| Crystal | Space group | Case | experimental value | Method | Remark | Result |
|---|---|---|---|---|---|---|
| monoclinic InSc2BN4 | Cm | (010)-oriented surface, film 3.4 angstroms in thickness | - | HSEsol | doubtful: the cells may differ in a second way, such as a distortion that only some of them made, so their differences needn't come from the stated change | ionization potential 5.59 eV |
| LiFeAs | P4/nmm | (100) surface, 7.5 Å film | - | GGA-PBEsol | doubtful | work function 4.21 eV |
| trigonal Ga8Se5S3 | P3m1 | point defect Se_S× (site 1 of 3), 48-atom simulation cell | - | HSE | - | calculated widest gap near the Fermi level 2.005 eV; calculated gap between filled and empty levels 2.005 eV |
| orthorhombic MgScB4 | Immm | - | - | GGA-PBE | - | formation energy -0.48 eV per atom |
| diamond cubic Si | - | - | band gap 1.11 eV (diamond, 298 K) | GGA-PBE | - | calculated widest gap near the Fermi level 0.618 eV; calculated gap between filled and empty levels 0.618 eV |
| HfSSe | P-3m1 | Zr substituting for Hf (next to 6 S), 1 in 8 | - | r²SCAN+D3(BJ) | - | lattice constant a 3.692 Å; lattice constant c 12.05 Å; mean distance from the doped site to its 6 nearest neighbours 2.573 Å; change in volume per atom 0.261 % |
| MgBe3O4 | Cm | (010) surface, 7.1 Å film | - | HSE06@PBE | - | electron affinity 1.64 eV |
| monoclinic WMoSi4 | C2/m | - | - | GGA-PBEsol | - | lattice constant a 8.457 Å; lattice constant b 3.201 Å; lattice constant c 6.401 Å; density 8.120 g/cm³; mean distance to the nearest neighbour 2.594 Å; β of the conventional cell 112.2 ° |